DFT results

According to r2SCAN, Si: the Si(001) surface with 1 B and 2 Si added, structure ac90ab has an energy relative to the starting structure of -0.67 eV.